Computed values

LDA on PBEsol geometries gives antisite disorder in Ru2Al3 (I4/mmm) (long-range order parameter S = 0.00 (S = 1 fully ordered, S = 0 fully random), ferromagnetic starting moments) (remark: the lattice partly rebuilt itself on relaxing; a cell changed shape, which a film might not allow; relaxed without spin) an electronic density of states at the Fermi energy, N(EF) of 0.54 states/(eV atom) and a per-atom energy increase over the pristine crystal of 0.325 eV per atom.
LDA on PBEsol geometries gives randomly placed F atoms on Ru sites in ruthenium monoaluminide (RuAl) (Pm-3m) (defect-to-lattice-site ratio 6.1:100, corresponding to 12% of the ruthenium positions) (remark: many defects may have changed form on relaxing; not fully relaxed) an electronic density of states at the Fermi energy, N(EF) of 0.72 states/(eV atom).
DFT-PBEsol gives randomly placed Rh atoms on Ti sites in TiSi2 (Fddd) (2.9 per 100 lattice sites, or 9% of the Ti sites) an electronic density of states at the Fermi energy, N(EF) of 0.35 states/(eV atom).
PBEsol on rescaled r²SCAN geometries predicts that a free-standing 1.52 nm diameter [100] nanowire of ScAl (Pm-3m) (32 atoms per unit cell, composition Al16Sc16) has an electronic density of states at the Fermi energy, N(EF) of 0.662 states/(eV atom).
RPBE on rescaled r²SCAN geometries predicts that a free-standing 0.93 nm diameter [100] nanowire of ditungsten nitride (W2N) (I41/amd) (24 atoms per unit cell, composition W16N8) has an electronic density of states at the Fermi energy, N(EF) of 0.490 states/(eV atom).
LDA on PBEsol geometries gives randomly placed Pd atoms on Al sites in scandium trialuminide (Al3Sc) (Pm-3m) (defect-to-lattice-site ratio 12.0:100, corresponding to 16% of the aluminum positions) an electronic density of states at the Fermi energy, N(EF) of 0.44 states/(eV atom).
PBEsol on rescaled r²SCAN geometries gives a free-standing 1.12 nm thick (101) film of copper dialuminide (CuAl2) (I4/mcm) (18 atomic layers, Al termination top and bottom, bulk-truncated d12(Al–Cu) = 0.34 Å, ordered N adatoms (4.3 nm⁻²) on the top face only) (remark: partly reconstructed from the ideal cut) a N(EF) per atom of the conductor of 0.374 states/(eV atom).
DFT-PBEsol predicts that randomly placed Ga atoms on Rh sites in elemental rhodium (Rh) (Fm-3m) (defect-to-lattice-site ratio 12.0:100) has an electronic density of states at the Fermi energy, N(EF) of 1.2 states/(eV atom).
r²SCAN on PBEsol geometries gives randomly placed Mg atoms on W sites in wolfram (W) (Im-3m) (defect-to-lattice-site ratio 12.0:100) an electronic density of states at the Fermi energy, N(EF) of 0.48 states/(eV atom).
r²SCAN on PBEsol geometries predicts that randomly placed Sb atoms on Al sites in aluminium (Al) (Fm-3m) (defect-to-lattice-site ratio 12.0:100) (remark: a cell changed shape, which a film might not allow) has an electronic density of states at the Fermi energy, N(EF) of 0.42 states/(eV atom).
r²SCAN on PBEsol geometries predicts that randomly placed I atoms on Cu sites in Cu (Fm-3m) (5.8 per 100 lattice sites) (remark: the lattice partly rebuilt itself on relaxing; a cell changed shape, which a film might not allow; not fully relaxed) has an electronic density of states at the Fermi energy, N(EF) of 0.27 states/(eV atom).
DFT-PBEsol predicts that randomly placed Ag atoms on Ru sites in elemental ruthenium (Ru) (P63/mmc) (defect-to-lattice-site ratio 12.0:100) has an electronic density of states at the Fermi energy, N(EF) of 0.88 states/(eV atom).
PBEsol + non-self-consistent spin-orbit coupling on rescaled r²SCAN geometries gives a free-standing 1.17 nm thick (001) film of tantalum monoarsenide (TaAs) (I41md) (thickness: 8 atomic layers, termination: asymmetric (Ta on top), adsorbate: F (ordered, top side only), coverage: 8.4 atoms/nm²) a N(EF) per atom of the conductor of 0.475 states/(eV atom).
DFT-PBEsol gives a-Ru60W15C25 (melted and then quenched) (remark: some light atoms bonded to each other; a learned potential made the glass) a D(EF) of 0.73 states/(eV atom).
DFT-r2SCAN predicts that a free-standing 2.88 nm thick (001) film of Al3Hf (I4/mmm) (D0₂₂ structure, 13 atomic layers, Al-terminated on both faces) has an electronic density of states at the Fermi energy, N(EF) of 0.319 states/(eV atom).
DFT-r2SCAN predicts that a free-standing 2.05 nm diameter [100] nanowire of columbium (Nb) (Im-3m) (periodic cell containing 60 atoms) has an electronic density of states at the Fermi energy, N(EF) of 1.14 states/(eV atom).